TbAs (100)/SnF₃ (100) | r2SCAN+rVV10 with HSE06 band edges (remark: this method failed a lab check: a barrier's change between two metals on one substrate; 4f levels left out) | electron barrier height 1.53 eV | hole barrier height 2.44 eV
WSi₂ (001) on La₂SiO₅ (100), coincidence cell 2 | r2SCAN+rVV10 | shortest distance across the interface 1.74 Å | interface dipole potential step ΔV 2.85 eV